Calculated properties

We ran r2SCAN+rVV10 on the Bi_Sb–Sb_Bi double antisite in BiSbTe3 (P2/m) (charge: 0) and found that its total energy change on exchanging the positions of two nearby atoms is -0.01 eV. When the Cu_Sb–Sb_Cu double antisite in bytízite (Cu3SbSe3) (charge: 0) is calculated with r²SCAN (remark: ends as another defect, in which an exchanged atom lies far from the site that it was given), the total energy change on exchanging the positions of two nearby atoms is 0.88 eV. When the Sn_Zn–Zn_Sn double antisite in LaSnZn (P6_3/mmc) (charge: 0) is calculated with r²SCAN, the total energy change on exchanging the positions of two nearby atoms is 1.16 eV. When the Al_Pd–Pd_Al double antisite in Al21Pd8 (I4_1/a) (charge: 0) is calculated with r²SCAN, the total energy change on exchanging the positions of two nearby atoms is 0.87 eV. When the Fe_Nb–Nb_Fe double antisite in FeGeNb (Amm2) (charge: 0) is calculated with r²SCAN, the total energy change on exchanging the positions of two nearby atoms is 1.46 eV. We ran r²SCAN on the Al_Si–Si_Al double antisite in AlFe6Si (P4/mmm) (charge: 0) and found that its total energy change on exchanging the positions of two nearby atoms is 0.05 eV. We ran r²SCAN on Ni and Pt on each other's sites in L10 NiPt (P4/mmm) (charge: 0) and found that its total energy change on exchanging the positions of two nearby atoms is 0.58 eV. We ran r²SCAN on the O_P–P_O double antisite in xenotime O4PY (charge: 0) (remark: ends as another defect, in which an exchanged atom lies far from the site that it was given) and found that its total energy change on exchanging the positions of two nearby atoms is 13.69 eV.